DFT results

crystal	space group	system	method	remark	result	experimental value
ordered Si1.5Ge0.5C	Cc	-	HSEsol	doubtful: the step to a band edge, which was taken from another method's bands, may not hold here	calculated Eg (direct) 0.724 eV	-
C14 MgZn2	-	lithium substitutional on magnesium, 25% Li	PBEsol	-	density of states within about 0.4 eV of the Fermi energy 0.269 states/eV per atom	-
CdZn4S4Se	Imm2	-	PBE	-	calculated max. energy gap near EF 1.341 eV; calculated E_gap (HOMO-LUMO) 1.341 eV	-
NbMoS2Se2	P3m1	under -0.8% of biaxial strain in the (0001) plane	PBE+D3(BJ)	-	length of lattice vector a 3.260 Å; c lattice constant 12.35 Å	-
tetragonal hafnium oxide	-	neutral hafnium monovacancy, under +3% of biaxial strain in the (001) plane, 24-atom cell, O-rich	SevenNet-l3i5+D3(BJ) (machine-learned potential)	-	formation energy E_f 5.7 eV	-
WSiC2	P63mc	-	PBE	-	length of lattice vector a 3.107 Å; c lattice constant 11.28 Å	-
AgCuIn4	I422	neutral Ag vacancy, 24-atom cell	PBEsol	-	density of states within about 0.4 eV of the Fermi energy 0.397 states/eV per atom	-
W2Re	-	(001) film, about 13 Å thick ({110} on the underlying cubic axes)	LDA	-	E_vac − EF 5.2 eV	-
Ga2AlNP2	Imm2	(100)-oriented surface, 3.6 Å film	PBE	-	ionization energy 5.2 eV	-
Ti3CrN4	P4/mmm	-	vdW-DF2	-	total magnetic moment per atom 0.3 μ_B/atom	-
rock salt lead telluride	-	(001)-oriented surface, 19.7 Å film	PBE	-	ionization energy 4.7 eV	PbTe (Fm-3m): ionisation energy = 5 eV (sum of gap and electron affinity)
Pb2Bi2Te5	Cm	(010)-oriented surface, 6.3 Å film	HSE06@PBE	-	calculated band-gap energy 1.4 eV	-
CdAlCrS4	Imma	-	PBE	-	G_VRH 33.91 GPa; polycrystalline Young's modulus (Hill) 89.22 GPa; ω_max(Γ) of the simulation cell 398.9 cm^-1; largest atomic spin magnetic moment 2.694 μB; mixing enthalpy with respect to Fd-3m CdCr2S4 and Fd-3m CdAl2S4 -3.058 meV/atom; Poisson's ratio (Voigt–Reuss–Hill average) 0.316	-
CaBe2As2	P-3m1	(11-20)-oriented surface, 9.5 Å film	HSE06	-	calculated band-gap energy 1.6 eV	-
NbTaC	P3m1	(11-20) surface, 6.3 Å film	PBE	-	mean distance to the closest neighbouring atom 2.115 Å; separation of the film's two opposite outermost atomic planes 4.576 Å; shortest interatomic distance 2.078 Å	-
α-MoB2	P6/mmm	(11-20) surface, 10.6 Å film	r²SCAN	-	density of states within about 0.2 eV of the Fermi energy 0.481 states/eV per atom	-
ScAgO2	P63/mmc	neutral Sc vacancy, 32-atom cell	PBE	-	average displacement of first-nearest-neighbor atoms away from the defect site 0.201 Å; largest displacement magnitude among host-lattice atoms 0.202 Å	-
CaMn5S6	C2/m	(100)-oriented surface, 5.5 Å film	PBE	not the ground state	total magnetic moment per atom 1.8 μ_B/atom	-
Hf2Zr2CN3	P-3m1	(11-20) surface, 6.3 Å film	PBEsol	-	calculated band-gap energy 0.0 eV	-
karrooite (magnesium dititanate)	Cmcm	(001)-oriented surface, 5.1 Å film	PET-OMAD-S (machine-learned potential)	-	specific surface energy 1.4 J/m²	-
Ga8Te2Se5S	P3m1	-	PBE+D3(BJ)	-	length of lattice vector a 3.836 Å; c lattice constant 32.09 Å	-
tungsten disulfide	-	neutral sulfur monovacancy in a sheet, 36-atom cell	PBEsol	-	ionization energy 5.8 eV	-
wurtzite MgTe	P63mc	(10-10) surface, 8.0 Å film	PW91	-	E_vac − E_CBM 3.4 eV	-
Pb2SSe	R-3m	(11-20) surface, 6.4 Å film	PBEsol	-	specific surface energy 0.7 J/m²	-
Ag	R-3m	Au substituting for Ag (site 1 of 2), 8.33% Au	AM05	-	density of states within about 0.4 eV of the Fermi energy 0.278 states/eV per atom	-
Ta2WMoN4	Cm	(010)-oriented surface, 4.6 Å film	BLYP	doubtful: it includes the strain energy of another functional's geometry	specific surface energy 0.9 J/m²	-
MAX-phase Ti2CGe	-	molybdenum substitutional on titanium, 1 in 16	PBE	-	length of lattice vector a 3.081 Å; c lattice constant 13.03 Å; ⟨d⟩ from the doped site to its 3 NNs 2.134 Å; change in cell volume per atom -0.435 %	-
SrCaZn4P4	C2/m	-	HSE06@PBE	-	calculated Eg (direct) 1.764 eV	-
GeSb2Se2Te2	R3m	sheet, 1 layer	HSE06	-	calculated band-gap energy 0.3 eV	-
MgZnGe2O6	R3	nitrogen substitutional on oxygen (3-fold site), 1 in 24	SevenNet-l3i5+D3(BJ) (machine-learned potential)	-	ΔE_sub 4.7 eV	-
CsCl-type MgRh	-	(110)-oriented surface, 6.6 Å film	PBE	-	mean distance to the closest neighbouring atom 2.663 Å; separation of the film's two opposite outermost atomic planes 4.501 Å; shortest interatomic distance 2.621 Å	-
zinc blende tin carbide	F-43m	boron substitutional on carbon, 6.25% B	PBE	-	calculated E_gap (HOMO-LUMO) 0.000 eV	-